formula, space group, case, method, remark, result
AuPd3Sn6 (11-20) surface, #166, slab thickness = 8.8 Å, r2SCAN meta-GGA, doubtful, density of electronic states g(E) within roughly 0.2 eV on either side of the Fermi level 0.407 states/eV per atom
manganese tetraboride (010) surface, #58, slab thickness = 13.3 Å, DFT (PBEsol), -, density of electronic states g(E) within roughly 0.2 eV on either side of the Fermi level 0.309 states/eV per atom; spin polarisation of the electronic states near the Fermi level 17.01 %; maximum local spin moment 0.542 Bohr magnetons
AlTaTiW, -, "thin (110)-oriented layer, approximately 12 Å thick, with Ag on the outermost Al sites", WC, -, density of electronic states g(E) within roughly 0.2 eV on either side of the Fermi level 0.728 states/eV per atom
CMo2N2Ta (11-20) surface, #187, slab thickness = 5.8 Å, optB88-vdW, -, density of electronic states g(E) within roughly 0.2 eV on either side of the Fermi level 0.574 states/eV per atom
CeRuSi3 (100) surface, #107, slab thickness = 4.1 Å, r2SCAN+SOC, -, density of electronic states g(E) within roughly 0.2 eV on either side of the Fermi level 1.441 states/eV per atom
AlPd4Sc5, -, "thin (101)-oriented layer, around 10 Å thick, {510} surface in the parent cubic setting, substitutional Au on the outermost Pd sites", r2SCAN-L, -, density of electronic states g(E) within roughly 0.2 eV on either side of the Fermi level 0.750 states/eV per atom
Mo2VSe5Te, Cm, -, DFT-LDA, -, density of electronic states g(E) within roughly 0.2 eV on either side of the Fermi level 0.404 states/eV per atom; spin polarisation of the electronic states near the Fermi level -5.31 %; maximum local spin moment 0.565 Bohr magnetons
ordered Sn0.5Ge0.5, #51, -, r2SCAN meta-GGA, -, density of electronic states g(E) within roughly 0.2 eV on either side of the Fermi level 0.063 states/eV per atom
PS2Sc4Si, -, "thin (100)-oriented layer, approximately 10 Å thick, with In on the outermost Sc sites", WC, doubtful, density of electronic states g(E) within roughly 0.2 eV on either side of the Fermi level 0.203 states/eV per atom
Ta3MoSi2, Fmm2, "(110) surface, 4.3 Å film", HSE06 hybrid DFT, -, density of electronic states g(E) within roughly 0.2 eV on either side of the Fermi level 0.475 states/eV per atom
NbS6Sn2, #12, "nanosheet, 1L", rVV10, -, density of electronic states g(E) within roughly 0.2 eV on either side of the Fermi level 0.235 states/eV per atom
CoTi2 (101) surface, #139, slab thickness = 11.3 Å, DFT-LDA, -, density of electronic states g(E) within roughly 0.2 eV on either side of the Fermi level 1.063 states/eV per atom; maximum local spin moment 0.000 Bohr magnetons
CCrMoN (11-20) surface, #164, slab thickness = 6.9 Å, DFT (PBEsol), -, density of electronic states g(E) within roughly 0.2 eV on either side of the Fermi level 0.598 states/eV per atom; spin polarisation of the electronic states near the Fermi level 1.26 %
RuCuAl4, P4/mmm, "(101) surface, 10.0 Å film", DFT (PBEsol), "doubtful: the k-mesh, or the interpolation on it, may be too coarse", density of electronic states g(E) within roughly 0.2 eV on either side of the Fermi level 0.493 states/eV per atom
CuNi (100) surface, #62, slab thickness = 10.5 Å, HSE06 hybrid DFT, -, density of electronic states g(E) within roughly 0.2 eV on either side of the Fermi level 0.198 states/eV per atom; maximum local spin moment 0.997 Bohr magnetons
NbS8Sn3, #12, "nanosheet, 1L", optB88-vdW, -, density of electronic states g(E) within roughly 0.2 eV on either side of the Fermi level 0.191 states/eV per atom